Simulation summary

compound  space group  system  theory  remark  result
Al4SiC4  P63mc  face: (1 1 0)  a search for surface states (r2SCAN)  -  theoretical energy range of the band gap covered by surface states 0.19 eV; theoretical band gap narrowing due to occupied surface states 0.00 eV; theoretical extension of empty surface states into the gap from the conduction band edge 0.19 eV
CuTaO<sub>3</sub>  R-3c  -  a search for surface states (r2SCAN)  -  theoretical energy range of the band gap covered by surface states 0.00 eV; theoretical band gap narrowing due to occupied surface states 0.00 eV; theoretical extension of empty surface states into the gap from the conduction band edge 0.00 eV
MgZnO2  Pna21  face: (1 0 0), atoms: as cut  a search for surface states (r2SCAN)  -  theoretical energy range of the band gap covered by surface states 0.84 eV; theoretical band gap narrowing due to occupied surface states 0.50 eV; theoretical extension of empty surface states into the gap from the conduction band edge 0.34 eV
beryllium aluminate  Pnma  face: (1 0 0)  a search for surface states (r2SCAN)  -  theoretical energy range of the band gap covered by surface states 2.92 eV; theoretical band gap narrowing due to occupied surface states 0.52 eV; theoretical extension of empty surface states into the gap from the conduction band edge 2.39 eV
InP3O9  P-1  -  a search for surface states (r2SCAN)  may differ on a face or cut of like energy  theoretical energy range of the band gap covered by surface states 3.07 eV; theoretical band gap narrowing due to occupied surface states 1.65 eV; theoretical extension of empty surface states into the gap from the conduction band edge 1.42 eV
Cu2MgSiTe4  I-42m  face: (0 0 1), atoms: as cut  a search for surface states (r2SCAN+rVV10)  -  theoretical energy range of the band gap covered by surface states 0.10 eV; theoretical band gap narrowing due to occupied surface states 0.00 eV; theoretical extension of empty surface states into the gap from the conduction band edge 0.10 eV
orthorhombic magnesium silicon nitride  -  face: (0 1 0)  a search for surface states (r2SCAN)  -  theoretical energy range of the band gap covered by surface states 1.18 eV; theoretical band gap narrowing due to occupied surface states 0.18 eV; theoretical extension of empty surface states into the gap from the conduction band edge 0.99 eV
BaLaCuTe3  Pnma  face: (0 0 1)  a search for surface states (r2SCAN+rVV10)  -  theoretical energy range of the band gap covered by surface states 0.15 eV; theoretical band gap narrowing due to occupied surface states 0.13 eV; theoretical extension of empty surface states into the gap from the conduction band edge 0.02 eV
AgGaTeSe  Cc  -  a search for surface states (r2SCAN)  may differ on a face or cut of like energy  theoretical energy range of the band gap covered by surface states 0.00 eV; theoretical band gap narrowing due to occupied surface states 0.00 eV; theoretical extension of empty surface states into the gap from the conduction band edge 0.00 eV
CaB<sub>2</sub>C<sub>6</sub>  Fmm2  -  a search for surface states (r2SCAN)  may differ on a face or cut of like energy  theoretical energy range of the band gap covered by surface states 0.74 eV
CuMg<sub>2</sub>InSe<sub>4</sub>  Pmn2<sub>1</sub>  -  a search for surface states (r2SCAN)  -  theoretical energy range of the band gap covered by surface states 0.04 eV; theoretical band gap narrowing due to occupied surface states 0.04 eV; theoretical extension of empty surface states into the gap from the conduction band edge 0.00 eV
BiInS<sub>2</sub>  P2<sub>1</sub>/c  -  a search for surface states (r2SCAN)  may differ on a face or cut of like energy; a narrow gap among heavy atoms, without spin-orbit coupling  theoretical energy range of the band gap covered by surface states 0.03 eV; theoretical band gap narrowing due to occupied surface states 0.03 eV; theoretical extension of empty surface states into the gap from the conduction band edge 0.00 eV
stannite Cu<sub>2</sub>CdSnTe<sub>4</sub>  -  face: (1 0 2)  a search for surface states (r2SCAN)  a narrow gap among heavy atoms, without spin-orbit coupling  theoretical energy range of the band gap covered by surface states 0.00 eV; theoretical band gap narrowing due to occupied surface states 0.00 eV; theoretical extension of empty surface states into the gap from the conduction band edge 0.00 eV
Cu<sub>2</sub>ZnSiTe<sub>2</sub>S<sub>2</sub>  C2  -  a search for surface states (r2SCAN)  a learned potential puts a cut that couldn't be used 0.09 J/m² lower  theoretical energy range of the band gap covered by surface states 0.61 eV; theoretical band gap narrowing due to occupied surface states 0.06 eV; theoretical extension of empty surface states into the gap from the conduction band edge 0.55 eV
AcGaO<sub>3</sub>  Pm-3m  face: (2 1 1)  a search for surface states (r2SCAN)  -  theoretical energy range of the band gap covered by surface states 0.23 eV; theoretical band gap narrowing due to occupied surface states 0.15 eV; theoretical extension of empty surface states into the gap from the conduction band edge 0.08 eV
SrSiN2  P21/c  face: (1 0 0), atoms: as cut  a search for surface states (r2SCAN)  -  theoretical energy range of the band gap covered by surface states 2.76 eV; theoretical band gap narrowing due to occupied surface states 0.04 eV; theoretical extension of empty surface states into the gap from the conduction band edge 2.72 eV
Be<sub>2</sub>GeSiN<sub>4</sub>  Pc  -  a search for surface states (r2SCAN)  may differ on a face or cut of like energy  theoretical energy range of the band gap covered by surface states 2.25 eV; theoretical band gap narrowing due to occupied surface states 0.28 eV; theoretical extension of empty surface states into the gap from the conduction band edge 1.97 eV
Cd<sub>2</sub>ZnO<sub>3</sub>  Cmc2<sub>1</sub>  face: (0 1 0)  a search for surface states (r2SCAN)  -  theoretical energy range of the band gap covered by surface states 0.21 eV; theoretical band gap narrowing due to occupied surface states 0.21 eV; theoretical extension of empty surface states into the gap from the conduction band edge 0.00 eV
M'-fergusonite holmium tantalate  -  face: (0 1 0), atoms: as cut  a search for surface states (r2SCAN)  4f levels left out  theoretical energy range of the band gap covered by surface states 0.41 eV; theoretical band gap narrowing due to occupied surface states 0.41 eV; theoretical extension of empty surface states into the gap from the conduction band edge 0.00 eV
AgBe2AlTe4  I-4  face: (1 0 2)  a search for surface states (r2SCAN+rVV10)  -  theoretical energy range of the band gap covered by surface states 0.41 eV; theoretical band gap narrowing due to occupied surface states 0.00 eV; theoretical extension of empty surface states into the gap from the conduction band edge 0.41 eV
BaLaCuSe<sub>3</sub>  Pnma  face: (0 0 1)  a search for surface states (r2SCAN)  -  theoretical energy range of the band gap covered by surface states 0.24 eV; theoretical band gap narrowing due to occupied surface states 0.17 eV; theoretical extension of empty surface states into the gap from the conduction band edge 0.06 eV
SrSnS<sub>3</sub>  Pnma  face: (1 0 1)  a search for surface states (r2SCAN+rVV10)  -  theoretical energy range of the band gap covered by surface states 0.26 eV; theoretical band gap narrowing due to occupied surface states 0.26 eV; theoretical extension of empty surface states into the gap from the conduction band edge 0.00 eV
Sn<sub>2</sub>Ge<sub>2</sub>O<sub>7</sub>  C2  -  a search for surface states (r2SCAN)  -  theoretical energy range of the band gap covered by surface states 0.17 eV; theoretical band gap narrowing due to occupied surface states 0.11 eV; theoretical extension of empty surface states into the gap from the conduction band edge 0.06 eV
ordered In<sub>0.25</sub>Ga<sub>0.75</sub>N  Cm  face: (0 1 0)  a search for surface states (r2SCAN+rVV10)  -  theoretical energy range of the band gap covered by surface states 0.04 eV; theoretical band gap narrowing due to occupied surface states 0.00 eV; theoretical extension of empty surface states into the gap from the conduction band edge 0.04 eV
Ag<sub>2</sub>Al<sub>2</sub>Te<sub>3</sub>Se  C2  face: (1 1 -1)  a search for surface states (r2SCAN+rVV10)  may differ on a face or cut of like energy  theoretical energy range of the band gap covered by surface states 0.00 eV; theoretical band gap narrowing due to occupied surface states 0.00 eV; theoretical extension of empty surface states into the gap from the conduction band edge 0.00 eV
CdBe<sub>2</sub>Se<sub>3</sub>  Fdd2  face: (1 0 0), atoms: as cut  a search for surface states (r2SCAN)  -  theoretical energy range of the band gap covered by surface states 0.70 eV; theoretical band gap narrowing due to occupied surface states 0.00 eV; theoretical extension of empty surface states into the gap from the conduction band edge 0.70 eV
Ag<sub>2</sub>HgSiTe<sub>4</sub>  I-4  -  a search for surface states (r2SCAN+rVV10)  a learned potential puts a cut that couldn't be used 0.07 J/m² lower  theoretical energy range of the band gap covered by surface states 0.00 eV; theoretical band gap narrowing due to occupied surface states 0.00 eV; theoretical extension of empty surface states into the gap from the conduction band edge 0.00 eV
IrSbS  Pca21  face: (1 0 0)  a search for surface states (r2SCAN)  -  theoretical energy range of the band gap covered by surface states 0.91 eV; theoretical band gap narrowing due to occupied surface states 0.49 eV; theoretical extension of empty surface states into the gap from the conduction band edge 0.42 eV
ilmenite-type zinc metastannate  R-3  -  a search for surface states (r2SCAN)  -  theoretical energy range of the band gap covered by surface states 0.01 eV; theoretical band gap narrowing due to occupied surface states 0.01 eV; theoretical extension of empty surface states into the gap from the conduction band edge 0.00 eV
cation-ordered wurtzite Zn<sub>3</sub>WN<sub>4</sub>  -  face: (0 1 0), atoms: as cut  a search for surface states (r2SCAN)  -  theoretical energy range of the band gap covered by surface states 1.19 eV; theoretical band gap narrowing due to occupied surface states 0.15 eV; theoretical extension of empty surface states into the gap from the conduction band edge 1.04 eV
Cu2CdSiS4  Pmn21  face: (0 1 0), atoms: as cut  a search for surface states (r2SCAN)  -  theoretical energy range of the band gap covered by surface states 0.00 eV; theoretical band gap narrowing due to occupied surface states 0.00 eV; theoretical extension of empty surface states into the gap from the conduction band edge 0.00 eV
LiNbO3-type zinc metatitanate  -  face: (1 1 0), atoms: as cut  a search for surface states (r2SCAN)  -  theoretical energy range of the band gap covered by surface states 1.21 eV; theoretical band gap narrowing due to occupied surface states 0.87 eV; theoretical extension of empty surface states into the gap from the conduction band edge 0.34 eV